Computed values

Formula & Symmetry & Case & Method & Remark & Result \\
\hline
β-Ga$_{2}$O$_{3}$ & C2/m & Cu$_\text{Ga}$, charge 0, spin 1, on the Ga site with 6 O at a mean 2.00 Å, about Cs symmetry, nucleus: Ga with 4 O at 1.83 to 1.87 Å, 3.28 Å from the atom with the most spin & DD-PBE0 on HSE06 geometries & - & quadrupole coupling eQVzz/h of ⁶⁹Ga 15.5 MHz; net spin on the atom (in its Voronoi cell) 0.000 electrons \\
InGaZnO$_{4}$ (amorphous, quench rate = 3 K/ps) & - & Zn atom (bonded to 4 O; 3.55 Å from the defect) at an O vacancy (charge +2; the missing O was bonded to 1 In, 1 Ga and 1 Zn; nearest metals Zn at 2.2 Å, Ga at 2.5 Å, In at 2.7 Å, Ga at 3.2 Å and In at 3.4 Å) & r2SCAN meta-GGA & not checked against measurements; a learned potential made the glass; without the cell's charged background, about 0.2 eV higher per unit of positive charge; with the core hole its sign may differ & initial-state Zn 1s binding-energy shift (relative to its element's mean in the defect-free film) 0.40 eV; initial-state Zn 1s binding-energy shift (relative to the same atom without the defect) 0.12 eV \\
NH$_{2}$/NH-terminated amorphous Si$_{3}$N$_{4}$ (4.3 NH$_{2}$/nm², 4.3 NH/nm²) & - & reaction N-H* + CoCp2 → N-Co(C5H5)* + CpH (CoCp2 = bis(cyclopentadienyl)cobalt), 10 Pa gas pressure, 1.16 nm² cell & transition-state theory on rev-vdW-DF2//r²SCAN+rVV10 & this method missed its lab check on sticking probabilities; a lower path may exist; a spin crossing wasn't calculated; its edge-sharing tetrahedra may be unusually reactive; its electronic state is in doubt; one patch of a glass that a learned potential made; the slab has a lower form & log10 of the net rate per site in s⁻¹, ignoring competing reactions (150 °C) -14.7; log10 of the net rate per site in s⁻¹, ignoring competing reactions (250 °C) -11.9; log10 of the net rate per site in s⁻¹, ignoring competing reactions (350 °C) -9.3; log10 of the net rate per site in s⁻¹, ignoring competing reactions (450 °C) -7.6 \\
α-cristobalite SiO$_{2}$(101) with 4.9 single Si-OH groups per nm² & - & reaction O-Hf(C5H5)(NMe2)2* + H2O → O-Hf(NMe2)2(OH)* + CpH (co-reactant's ligand exchange; following O-H* + HfCp(NMe2)3 → O-Hf(C5H5)(NMe2)2* + HNMe2; the grafted Hf is bonded to one O of the surface), surface cell area 1.63 nm² & rev-vdW-DF2//r²SCAN+rVV10 & not checked against measurements & adsorption energy before reaction (negative if bound) -0.72 eV; reaction energy (from the separated reactants to the separated products) 0.12 eV; reaction energy (from the separated reactants to the separated products, at the best site found) 0.09 eV; reaction energy (from the separated reactants to the adsorbed products, before desorption) -0.34 eV; desorption energy of the gaseous product 0.45 eV \\
corundum (Al$_{2}$O$_{3}$) & - & Cd$_\text{Al}$, chemical potentials referenced to the elemental phases & rev-vdW-DF2 with HSE06 band edges & not checked against measurements & formation energy with Fermi level in mid gap 6.41 eV; most stable charge with Fermi level in mid gap -1 e \\
clean Ru(0001) & - & reaction [C2H5O]* + Hf(MeCp)2Me(OMe) → Me* + [C2H5O]Hf(MeCp)2(OMe) (Hf(MeCp)2Me(OMe) = methoxo(methyl)bis(methylcyclopentadienyl)hafnium) at a full inhibitor layer of ethanol (bound by EtOH → C2H5O* + ½ H2; 5.7 per nm²), 1.57 nm² surface unit cell & optB88-vdW//r²SCAN+rVV10 & not checked against measurements & reaction energy (from the separated reactants to the adsorbed products) -0.54 eV \\
CH$_{2}$C(O)CHC(CH$_{2}$)O(ads) on I-precovered Rh(111) with an I areal density of 3.0 × 10^14 cm⁻² & - & 1.01 nm² surface supercell & rev-vdW-DF2 & - & shortest bond from adsorbate C to surface Rh 2.12 Å; shortest bond from adsorbate O to surface Rh 2.08 Å; longest C-C bond length within the adsorbate 1.47 Å; longest C-O bond length within the adsorbate 1.32 Å \\
gas-phase reaction Si(NMe2)3(NEtMe) → Si(NMe2)2(NEtMe) + NMe2 & - & - & a collision-limit estimate on ωB97M-V//PBE0-D3(BJ) & not checked against measurements & log10 of an upper bound on the high-pressure rate constant in s⁻¹ (200 °C) -25.7; log10 of an upper bound on the high-pressure rate constant in s⁻¹ (300 °C) -17.6; log10 of an upper bound on the high-pressure rate constant in s⁻¹ (400 °C) -11.9 \\
Si & - & Se$_\text{Si}$, charge +1, spin 1/2, about Td symmetry, nucleus: Si with 4 Si at 2.36 Å, 4.5 Å from the atom with the most spin, mean of 6 alike & HSE06 hybrid DFT & the isotropic part lacks core polarization & isotropic ²⁹Si hyperfine coupling a -4.37 MHz; axial ²⁹Si hyperfine coupling b (A∥ = a + 2b) 0.08 MHz \\
zinc-blende Si$_{0.5}$Ge$_{0.5}$ & - & Si$_\text{i}$, an ordered alloy, charge +1, spin 1/2, about C1 symmetry, nucleus: Si with 4 Ge at 2.39 to 2.41 Å, 3.29 Å from the atom with the most spin & DD-PBE0 on HSE06 geometries & this charge is never the stable one; sensitive to the k-mesh & net spin on the atom (in its Voronoi cell) 0.013 electrons \\
CH$_{3}$Cl(ads) on the mixed Sc–Si termination of ScSi(010) (unit cell edges c < a < b) & - & - & RPBE//rev-vdW-DF2 & the same calculation in rev-vdW-DF2 missed its lab check; the program warned about an electronic state & adsorption energy (negative if bound) -0.15 eV; formation energy (against CH4(g), HCl(g) and H2(g)) 0.79 eV \\
Al monomer on bare MgO(100) & - & not reacted with the substrate & r²SCAN+rVV10 & this method missed its lab check & binding energy against the free atom (positive if bound) 1.47 eV \\
gas-phase ion-pair formation e⁻ + Si(allyl)H3 → SiH3⁻ + allyl⁺ + e⁻ & - & - & CCSD(T)//ωB97X-D3(BJ) & not checked against measurements & thermochemical threshold energy at 0 K 9.78 eV \\
Mg$_{2}$Rh intermetallic & I4/mmm & - & r²SCAN+SOC + Boltzmann transport & the same calculation in r2SCAN missed its lab check & phonon-limited resistivity at 673 K (along a) 16.6 μΩ cm; phonon-limited resistivity at 673 K (along c) 11.8 μΩ cm; phonon-limited resistivity at 673 K (averaged over directions) 14.6 μΩ cm \\
bare a-HfO$_{2}$ & - & reaction [C4H9S]* + MoO2Cl2 → Cl* + [C4H9S]MoO2Cl at a full inhibitor layer of butanethiol (bound by BuSH → C4H9S* + H*; 0.8 per nm²), 10 Pa gas pressure, 1.19 nm² cell & transition-state theory on r²SCAN+rVV10 & not checked against measurements; an unconfirmed saddle; one patch of a glass that a learned potential made; with estimated vibrations & Arrhenius activation energy of the reaction from the adsorbed state (400 °C) 1.41 eV; log10 of the prefactor of the reaction from the adsorbed state in s⁻¹ (400 °C) 13.2; log10 of the rate constant of the reaction from the adsorbed state in s⁻¹ (400 °C) 2.7; log10 of the reaction probability per collision (400 °C) 0.0 \\
gas-phase reaction Cu(NMe2) → CuH + MeN=CH2 & - & - & ωB97M-V//PBE0-D3(BJ) & not checked against measurements & activation enthalpy at 298 K (one step) 135.0 kJ/mol; Gibbs energy of activation at 298 K and 1 bar (one step) 134 kJ/mol; Gibbs energy of activation at 500 K and 1 bar (one step) 134 kJ/mol; Gibbs energy of activation at 700 K and 1 bar (one step) 134 kJ/mol \\